| compound | space group | case | functional | remark | result |
|---|---|---|---|---|---|
| Ca₂TeIBr | R3m, #160 | - | r2SCAN+rVV10 | - | bulk modulus 20 GPa |
| RaNiO₃ | Imma, #74 | - | HSE06 hybrid DFT | - | net moment 0.00 μB/atom |
| KBa3AgHgBi2 | Pmm2 | - | r2SCAN+rVV10 | - | shear modulus 17 GPa; Young's modulus 41 GPa |
| Bi₂GaO₅ | C2/c, #15 | - | r2SCAN meta-GGA | - | least plasma energy over polarisations 0.45 eV; ratio of the second-greatest to the greatest of the three principal plasma energies 0.43; share of sunlight that a flat surface absorbs 82 %; transmittance of daylight through a film 10 nm thick 86 %; plasmonic quality −ε1/ε2 at 633 nm 0.00; reflectance at 633 nm 13 % |
| La₂RuN₃ | C2/c, #15 | (023) surface plane | r2SCAN+rVV10 | - | surface energy 1.20 J/m2 |
| Co₄Pt | I4/m, #87 | (100) surface plane | r2SCAN meta-GGA | - | work function 4.38 eV |
| Cs2Bi2V2MoO12 | Cc | - | G0W0 with spin-orbit coupling | - | calculated band gap 4.71 eV |
| Sc2Be3Zn | P63/mmc | - | r2SCAN meta-GGA | - | bulk modulus 94 GPa |
| Ba₂ReO₅ | Pnma, #62 | - | r2SCAN meta-GGA | - | density 7.38 g/cm³; energy above competing phases 0 meV/atom; cohesive energy 5.81 eV/atom |
| AlAsO₄ | P3₂21, #154 | - | DD-r2SCANH with spin-orbit coupling | - | calculated band gap 8.84 eV |
| Gd₂W₃O₁₂ | Ia-3d, #230 | - | r2SCAN meta-GGA | without LO-TO splitting | top optical phonon 992 cm-1 |
| KCu₂Au₃ | P6/mmm, #191 | - | r2SCAN meta-GGA | - | volume 19.1 Å³/atom |
| SrGe8O2 | P-3m1 | (01-12) surface | r2SCAN meta-GGA | - | surface energy 1.06 J/m2 |
| BaBi₂ | Cmcm, #63 | - | r2SCAN+rVV10 | - | volume 36.7 Å³/atom |
| monoclinic CuO | C2/c, #15 | - | r2SCAN+U with independent particles and r2SCAN+U's gap, where absorption reaches 1 per μm | by direct transitions alone, 0.71 eV above the indirect gap | photon energy at which absorption reaches 1 per μm 1.73 eV |
| SrTi₂O₅ | Pmmn, #59 | - | r2SCAN meta-GGA | - | energy of formation -3.39 eV/atom |